First-principles data

bare W(110), ordered monolayer of C6H6O (R-OH → RO* + ½ H2, R = phenyl), 4.72 molecules per nm², 2 per cell
functional: rev-vdW-DF2
remark: a ring has leant over, and binds through its carbons
mean number of adsorbate–substrate bonds: 6 per molecule
mean O_ads–W_surf bond length: 2.00 Å
mean C_ads–W_surf bond length: 2.47 Å

(-111) facet of monoclinic ZrO2 hydroxylated to 4.5 bridging OH sites per nm², band of the O-H stretch of OH bonded to two Zr (one mode per cell) at the reacting site after the step O-H* + HfCl4 → O-HfCl3* + HCl, cell area 1.3 nm²
functional: PBEsol
remark: not checked against measurements; the product may have lower forms
infrared intensity per cell for polarization perpendicular to the surface: 19 km/mol